DFT results

r2SCAN with semicore states run on low-density a-InGaZnO4 model with ρ = 5.53 g·cm⁻³, O atom (bonded to 2 In and 1 Ga at 1.88 to 2.22 Å), pristine structure from quench run 2 (remark: such values missed their lab check; a learned potential made the glass) finished: C_Q(¹⁷O) = -3.72 MHz